Simulation summary

Mn2Cu4SiGeS8 (Pm) / DFT (LDA) (remark: doubtful: it includes the strain energy of another functional's geometry) / energy of mixing ΔE_mix (reference states: Cu2MnGeS4 and Cu2MnSiS4, both in space group Pmn21): 1.044 meV atom⁻¹